DFT results

r2SCAN shifted to the HSE06 gap predicts that NASICON NaSn<sub>2</sub>(PO<sub>4</sub>)<sub>3</sub> [R-3c] has a long-wavelength refractive index of 1.59, a high-frequency dielectric constant of 2.54, a real refractive index (589 nm) of 1.61, a birefringence in the long-wavelength limit of 0.010, a birefringence at 589 nm of 0.009 and an Abbe number of 68. r2SCAN shifted to the HSE06 gap predicts that trigonal Sr<sub>2</sub>(CN<sub>2</sub>)F<sub>2</sub> [P-3m1] has a long-wavelength refractive index of 1.64, a high-frequency dielectric constant of 2.70, a real refractive index (589 nm) of 1.67, a birefringence in the long-wavelength limit of 0.294, a birefringence at 589 nm of 0.319 and an Abbe number of 44. r2SCAN+U shifted to the HSE06 gap gives Na2NiO2 [Cmc21] a long-wavelength refractive index of 1.88, a high-frequency dielectric constant of 3.52, a real refractive index (589 nm) of 1.93, a birefringence in the long-wavelength limit of 0.164, a birefringence at 589 nm of 0.184 and an Abbe number of 22. r2SCAN+U shifted to the HSE06 gap predicts that rhombohedral Rb<sub>2</sub>NaVF<sub>6</sub> [R-3m] has a long-wavelength refractive index of 1.47, a high-frequency dielectric constant of 2.16, a real refractive index (589 nm) of 1.48, an Abbe number of 84, a photon energy at which the direct absorption coefficient reaches 1 μm⁻¹ of 3.74 eV and a calculated blueshift of the absorption onset from the bandgap of 0.12 eV. r2SCAN+U shifted to the HSE06 gap predicts that monoclinic Na<sub>2</sub>MnCr<sub>2</sub>O<sub>6</sub> [C2/m] has a long-wavelength refractive index of 2.07, a high-frequency dielectric constant of 4.27, a real refractive index (589 nm) of 2.15, a birefringence in the long-wavelength limit of 0.267, a birefringence at 589 nm of 0.315 and an Abbe number of 17. r2SCAN shifted to the HSE06 gap predicts that monoclinic Na<sub>4</sub>NiU<sub>3</sub>N<sub>8</sub> [C2/m] has a long-wavelength refractive index of 2.60, a high-frequency dielectric constant of 6.78, a real refractive index (589 nm) of 2.92, a birefringence in the long-wavelength limit of 0.746, a birefringence at 589 nm of 0.955 and a photon energy at which the direct absorption coefficient reaches 1 μm⁻¹ of 2.28 eV. r2SCAN+U shifted to the HSE06 gap gives SrNiOsO6 [P312] a long-wavelength refractive index of 2.68, a high-frequency dielectric constant of 7.16, a real refractive index (589 nm) of 2.71, a birefringence in the long-wavelength limit of 0.409, a birefringence at 589 nm of 0.158 and a photon energy at which the direct absorption coefficient reaches 1 μm⁻¹ of 1.25 eV. r2SCAN+rVV10 shifted to the HSE06 gap gives monoclinic YScBr<sub>6</sub> [C2] a long-wavelength refractive index of 1.91, a high-frequency dielectric constant of 3.66, a real refractive index (589 nm) of 1.97, a birefringence in the long-wavelength limit of 0.034, a birefringence at 589 nm of 0.040 and an Abbe number of 23. r2SCAN+rVV10 shifted to the HSE06 gap gives triclinic C<sub>11</sub>H<sub>10</sub>N<sub>4</sub> [P-1] a long-wavelength refractive index of 1.85, a high-frequency dielectric constant of 3.43, a real refractive index (589 nm) of 1.92, a birefringence in the long-wavelength limit of 0.511, a birefringence at 589 nm of 0.600 and an Abbe number of 17. r2SCAN+rVV10 shifted to the HSE06 gap predicts that monoclinic RbEuAsS<sub>3</sub> [P2<sub>1</sub>/c] has a long-wavelength refractive index of 2.27, a high-frequency dielectric constant of 5.16, a real refractive index (589 nm) of 2.76, a birefringence in the long-wavelength limit of 0.055, a birefringence at 589 nm of 0.433 and a photon energy at which the direct absorption coefficient reaches 1 μm⁻¹ of 2.09 eV. r2SCAN shifted to the HSE06 gap predicts that orthorhombic SrEr<sub>2</sub>O<sub>4</sub> [Pnma] has a long-wavelength refractive index of 1.90, a high-frequency dielectric constant of 3.63, a real refractive index (589 nm) of 1.93, a birefringence in the long-wavelength limit of 0.034, a birefringence at 589 nm of 0.036 and an Abbe number of 47. r2SCAN shifted to the HSE06 gap gives tetragonal NaPdPS<sub>4</sub> [I4/mcm] a long-wavelength refractive index of 2.27, a high-frequency dielectric constant of 5.17, a real refractive index (589 nm) of 2.44, a birefringence in the long-wavelength limit of 0.537, a birefringence at 589 nm of 0.719 and a photon energy at which the direct absorption coefficient reaches 1 μm⁻¹ of 3.10 eV. r2SCAN shifted to the HSE06 gap gives Li7USe6 [R3] a long-wavelength refractive index of 2.31, a high-frequency dielectric constant of 5.33, a real refractive index (589 nm) of 2.56, a birefringence in the long-wavelength limit of 0.064, a birefringence at 589 nm of 0.103 and a photon energy at which the direct absorption coefficient reaches 1 μm⁻¹ of 2.56 eV. r2SCAN+rVV10 shifted to the HSE06 gap predicts that Rb2NaCdCl5 [Cmc21] has a long-wavelength refractive index of 1.66, a high-frequency dielectric constant of 2.74, a real refractive index (589 nm) of 1.68, a birefringence in the long-wavelength limit of 0.026, a birefringence at 589 nm of 0.028 and an Abbe number of 42. r2SCAN shifted to the HSE06 gap predicts that orthorhombic LiMgP [Pnma] has a long-wavelength refractive index of 2.51, a high-frequency dielectric constant of 6.30, a real refractive index (589 nm) of 2.70, a birefringence in the long-wavelength limit of 0.020, a birefringence at 589 nm of 0.025 and a photon energy at which the direct absorption coefficient reaches 1 μm⁻¹ of 3.44 eV. r2SCAN shifted to the HSE06 gap predicts that tetragonal CaMg<sub>30</sub>ZnO<sub>32</sub> [P4/mmm] has a long-wavelength refractive index of 1.70, a high-frequency dielectric constant of 2.90, a real refractive index (589 nm) of 1.72, a birefringence in the long-wavelength limit of 0.000, a birefringence at 589 nm of 0.000 and an Abbe number of 64. r2SCAN shifted to the HSE06 gap predicts that monoclinic CuMgNdSe3 [P21/m] has a long-wavelength refractive index of 2.72, a high-frequency dielectric constant of 7.39, a real refractive index (589 nm) of 3.00, a birefringence in the long-wavelength limit of 0.167, a birefringence at 589 nm of 0.210 and a photon energy at which the direct absorption coefficient reaches 1 μm⁻¹ of 1.97 eV. r2SCAN+rVV10 shifted to the HSE06 gap gives triclinic C<sub>14</sub>H<sub>14</sub>CdCl<sub>2</sub>N<sub>2</sub>O [P-1] a long-wavelength refractive index of 1.87, a high-frequency dielectric constant of 3.51, a real refractive index (589 nm) of 2.02, a birefringence in the long-wavelength limit of 0.563, a birefringence at 589 nm of 0.850 and a photon energy at which the direct absorption coefficient reaches 1 μm⁻¹ of 2.82 eV. r2SCAN shifted to the HSE06 gap + SOC gives Cs2TlAlF6 [Fm-3m] a long-wavelength refractive index of 1.61, a high-frequency dielectric constant of 2.59, a real refractive index (589 nm) of 1.63, an Abbe number of 48, a photon energy at which the direct absorption coefficient reaches 1 μm⁻¹ of 6.47 eV and a calculated blueshift of the absorption onset from the bandgap of 0.41 eV. r2SCAN shifted to the HSE06 gap predicts that orthorhombic BaYAuS<sub>3</sub> [Cmcm] has a long-wavelength refractive index of 2.52, a high-frequency dielectric constant of 6.38, a real refractive index (589 nm) of 2.70, a birefringence in the long-wavelength limit of 0.074, a birefringence at 589 nm of 0.092 and a photon energy at which the direct absorption coefficient reaches 1 μm⁻¹ of 2.79 eV. r2SCAN+U shifted to the HSE06 gap gives tetragonal Ba<sub>2</sub>ZrMoO<sub>6</sub> [I4/mmm] a long-wavelength refractive index of 2.26, a high-frequency dielectric constant of 5.11, a real refractive index (589 nm) of 2.38, a birefringence in the long-wavelength limit of 0.030, a birefringence at 589 nm of 0.033 and a photon energy at which the direct absorption coefficient reaches 1 μm⁻¹ of 2.96 eV. r2SCAN shifted to the HSE06 gap predicts that tetragonal Cs<sub>2</sub>LiAgF<sub>4</sub> [I-4] has a long-wavelength refractive index of 1.56, a high-frequency dielectric constant of 2.45, a real refractive index (589 nm) of 1.58, a birefringence in the long-wavelength limit of 0.012, a birefringence at 589 nm of 0.013 and an Abbe number of 63. r2SCAN shifted to the HSE06 gap gives 2H-LiTaS<sub>2</sub> a long-wavelength refractive index of 3.23, a high-frequency dielectric constant of 10.4, a real refractive index (589 nm) of 4.19, a birefringence in the long-wavelength limit of 0.696, a birefringence at 589 nm of 1.696 and a photon energy at which the direct absorption coefficient reaches 1 μm⁻¹ of 2.15 eV. r2SCAN+U shifted to the HSE06 gap gives 1:2 ordered perovskite Ba<sub>3</sub>CoTa<sub>2</sub>O<sub>9</sub> a long-wavelength refractive index of 2.10, a high-frequency dielectric constant of 4.40, a real refractive index (589 nm) of 2.15, a birefringence in the long-wavelength limit of 0.015, a birefringence at 589 nm of 0.016 and an Abbe number of 31.